When Y3Nb5S13 [C2/m] (no spin) is calculated with r2SCAN+rVV10, the mass density is 4.72 g/cm^3, the E_coh per atom is 5.86 eV per atom and the Fermi-level density of states is 0.305 per eV per atom.
When Zr4Sb2O13 [P1] is calculated with r²SCAN, the mass density is 6.01 g/cm^3, the energy above the convex hull of competing phases is 33 meV atom⁻¹ and the E_coh per atom is 6.26 eV per atom.
When the (101) surface of CaCuN [P42/mmc] is calculated with r²SCAN, the surface formation energy is 1.3 J/m2.
When Cu7O4(AsO4)2 [P-1] is calculated with r²SCAN, the formation energy from the elements is -0.9 eV per atom.
We ran PBEsol+DMFT at 600 K with a fixed double counting, paramagnetic on Zr3Co3GeSi2 [P-62m] (double counting: fixed, bands: pbesol, kelvin: 600) and found that its paramagnetic DMFT band gap is 0.0 eV, its mass enhancement m*/m from DFT+DMFT is 1.56, its coefficient of the T-linear electronic heat capacity per formula unit in DMFT is 32.0 mJ/(mol K²), its largest long-lived local moment of the paramagnet along a single axis from dynamical mean-field theory is 0.44 μ_B and its max. local √⟨m_z²⟩ (DMFT) is 1.50 μ_B.
We ran HSE on Bi4IrO9 [R-3c] and found that its theoretical E_gap is 1.3 eV.
We ran r²SCAN on La10ThCoNiSb11 [P1] and found that its shear modulus of elasticity is 34 GPa and its Young modulus is 86 GPa.
We ran r²SCAN on La12Ni6Sn [Im-3] and found that its net magnetization is 0.0 μB/atom.
When Cs5Ca10Br2Cl2F21 [Cmcm] is calculated with r²SCAN, the theoretical direct gap Eg^dir is 5.02 eV.
We ran r²SCAN on HfSn2 [Cmcm] and found that its mass density is 10.13 g/cm^3, its E_coh per atom is 4.50 eV per atom and its Fermi-level density of states is 0.305 per eV per atom.
We ran r²SCAN on BaAl2ZrO6 [P-1] and found that its theoretical direct gap Eg^dir is 5.61 eV.
Experiment gives CuFeO2 (delafossite) a bulk modulus of 156 GPa (powder, 3rd-order Birch-Murnaghan fit to 10 GPa, high-pressure XRD). We ran r2SCAN+U on 2H delafossite copper(I) ferrite and found that its bulk modulus K is 159 GPa.
When Bi2MgSnO8 [Imm2] is calculated with r2SCAN+rVV10, the shear modulus of elasticity is 73 GPa and the Young modulus is 188 GPa.
We ran r²SCAN on FePSe [P21/c] and found that its V/N is 15 Å3/atom.
We ran r²SCAN on HgMnF4 [I41md] and found that its formation energy from the elements is -2.2 eV per atom.
When MgNi4S5 [P-6m2] is calculated with r2SCAN+rVV10, the theoretical direct gap Eg^dir is 0.82 eV.